Simulation summary

Formula & Symmetry & Method & Result \\
\hline
hexagonal CrMnGaC & P63mc & r2SCAN & interband ε2 (0.5 eV) 34; interband ε2 (0.75 eV) 48; interband ε2 (1 eV) 41; interband ε2 (1.25 eV) 28; interband ε2 (1.5 eV) 23; interband ε2 (2 eV) 27 \\
tetragonal MnNi5S & P4/mmm & r2SCAN & quadrupole coupling size (S) 2.75 MHz; highest NQR line (S) 1.38 MHz \\
La2CuGa3 & Fmmm & r2SCAN & mean interband ε2 from 800 to 2500 nm 29 \\
monoclinic Li2NpPuS4 & P2/m & r2SCAN & effective density of valence states at 300 K 3.6e+19 per cm³; distance to the next valence band of its spin 0.37 eV; distance to the valence top of the other spin 2.22 eV \\
monoclinic Li4FeW3O12 & P2 & r2SCAN+U shifted to the HSE06 gap & refractive index at 589 nm (along b) 2.24; refractive index at 589 nm (at 11° from a) 2.24; refractive index at 589 nm (at 11° from c) 2.32 \\
Ba2InGeSe5 & Cmc21 & r2SCAN+rVV10 & states at the Fermi level 0.24 per eV per atom \\
tetragonal Hf2Pd3Au & P4mm & r2SCAN & nearest neighbours (Hf–Pd) 2.78 Å; nearest neighbours (Pd–Pd) 2.80 Å; nearest neighbours (Pd–Au) 2.83 Å \\
tetragonal AcMgZn2In & I-4m2 & r2SCAN & calculated band gap 0.00 eV \\